DFT results

Within r2SCAN, Al2InSc2N5 (Immm, orthorhombic) is found to have a mean electron effective mass of 0.70 electron masses.